First-principles data

## Ni6SbTe2 (space group No. 107)
r2SCAN results
density of states N(E) averaged over approximately EF ± 0.2 eV: 0.650 states/eV per atom

## RhPtGe2 (space group Pmn21)
PBEsol results
wavenumber of the lowest-lying optical phonon at the Brillouin zone centre (negative if imaginary): 71.73 1/cm

## HfTa2TiSe8, sheet
r2SCAN results
remark: doubtful: the cell's symmetry or starting geometry may have kept it from a lower structure
E_vac − EF: 5.13 eV

## V3C2 (space group P4/mbm)
LDA results
ΔHf: -0.46 eV atom⁻¹

## Mg2Cd2HgTe5 (space group C2), neutral Mg vacancy, 30-atom cell, from the pure elements
optB88-vdW results
remark: doubtful: it includes the strain energy of another functional's geometry
defect formation enthalpy ΔHf: 3.12 eV

## InGa7Te3Se5 (space group No. 156), S_Se defect (site 3 of 5), 1/15 substitution
MACE-MPA-0+D3(BJ) (machine-learned potential) results
substitution energy: -0.10 eV

## ScAuCuGa (space group No. 216), Ag_Cu defect, 1/8 substitution
vdW-DF2 results
substitution energy: 0.11 eV

## Cs2LiFeCl6 (space group No. 225), (110) face, 14.1-Å-thick slab
PBEsol results
remark: not the ground state
ionization potential: 6.15 eV

## AgAlO2 (space group Pna21), (100) surface, 10.7 Å film
r²SCAN+D3(BJ)-ATM results
surface energy: 1.43 J m⁻²

## YAlO3 (space group No. 26), (010) face, 11.3-Å-thick slab
vdW-DF results
remark: doubtful: it includes the strain energy of another functional's geometry
surface energy: 1.38 J m⁻²

## Ra2ZnTeO6 (space group Fm-3m)
RS-DDH results
calculated largest energy gap near the Fermi level: 2.357 eV
calculated gap between the highest occupied and lowest unoccupied levels: 2.357 eV

## SrLaIr2Ge4 (space group No. 38), (010) face, 4.4-Å-thick slab
HSE06 results
E_vac − EF: 2.84 eV

## La2AsTe (space group P4/mmm), (110) surface, 15.6 Å film
r²SCAN+SOC results
remark: doubtful
density of states N(E) averaged over approximately EF ± 0.2 eV: 0.425 states/eV per atom

## NbSi4C5 (space group No. 156), Bi_Nb defect, 1/7 substitution
AM05 results
density of states N(E) averaged over approximately EF ± 0.4 eV: 0.201 states/eV per atom

## HfRhCuZn (space group F-43m)
PBEsol results
volume per atom: 14.8 A^3/atom

## Ba2PtAl2 (space group No. 166), (11-20) face, 6.4-Å-thick slab
LDA results
calculated band-gap energy: 0.00 eV

## CuP2BiSe6 (space group R-3), sheet, 1 layer
HSE06+D3 results
average nearest-neighbor distance: 2.278 Å
height difference Δz between the highest and lowest atoms: 3.580 Å
cell parameter a: 6.571 Å

## InAu5Sb2 (space group P21/m), Cd substituting for In, 1 in 4
r2SCAN results
substitution energy: 0.17 eV

## Pb4SnSe3Te2 (space group No. 8)
PBEsol results
volume per atom: 29.9 A^3/atom

## BaCuSi2P3 (space group No. 11), Al_Si defect, 1/8 substitution
r2SCAN results
cell parameter a: 4.583 Å
b-axis lattice constant: 10.23 Å
cell parameter along the c axis: 6.928 Å
⟨dNN⟩ (dopant site, 4-fold coordination): 2.393 Å
relative change in volume per atom: 0.325 %

## CrMn3S6 (space group No. 148), Zn_Mn defect (site 2 of 2), 1/9 substitution
r2SCAN results
cell parameter a: 6.064 Å
cell parameter along the c axis: 16.55 Å
⟨dNN⟩ (dopant site, 6-fold coordination): 2.519 Å
relative change in volume per atom: -0.303 %

## Cd2STe (space group Pmn21)
HSE06 results
ΔHf: -0.66 eV atom⁻¹

## YSc5S6 (space group No. 12), (010) face, 5.5-Å-thick slab
HISS+SOC results
E_vac − EF: 2.71 eV

## Zr3O (space group No. 167), W_Zr defect, 16.7% W-doped
r2SCAN results
cell parameter along the c axis: 15.42 Å
⟨dNN⟩ (dopant site, 2-fold coordination): 2.138 Å
relative change in volume per atom: -5.575 %